* SiO$_2$ on Si$_{0.5}$Ge$_{0.5}$(001) biaxially strained to the Si lattice constant, Si dangling bond (backed by two Si and one Ge, a model of the Pb1 centre) (charge 0; spin moment 1 μB; 1.0 Å into the Si0.5Ge0.5 from the interface; nearest its centre are Si at 0.0 Å, Si at 2.3 Å and Si at 2.3 Å) in a stack: PBEsol on HSE06 geometries (remark: atoms' shifts narrowly missed their lab check; one small model of the interface; the alloy is an ordered stand-in) initial-state O 1s binding-energy shift caused by the defect (one atom 3.6 Å from the defect's centre) 0.01 eV, initial-state Si 2p binding-energy shift caused by the defect (one atom 3.6 Å from the defect's centre) 0.04 eV, initial-state Ge 2p binding-energy shift caused by the defect (one atom 3.7 Å from the defect's centre) 0.01 eV, initial-state Si 2p binding-energy shift caused by the defect (one atom 3.7 Å from the defect's centre) -0.02 eV, initial-state Si 2p binding-energy shift caused by the defect (mean over 2 atoms 3.9 Å from the defect's centre) -0.01 eV, initial-state O 1s binding-energy shift caused by the defect (one atom 3.9 Å from the defect's centre) -0.02 eV